Computed values

free-standing (1̄11) slab of monoclinic (P21/c) Hf₀.₅Zr₀.₅O₂ with 5 cation layers, Hf planes alternating with Zr planes, H₂O coverage: 1 per 44 Å² cell on each face
functional: one-shot HSE06 on r2SCAN+rVV10 orbitals and geometries
remark: not checked against measurements; sensitive to the arrangement of H; the k-mesh can miss a band edge
electron affinity E_ea of the termination with the higher vacuum energy, using the bulk conduction band edge: 2.30 eV
electron affinity (EA) based on the bulk conduction band edge, on the side where the vacuum level is lower: 1.74 eV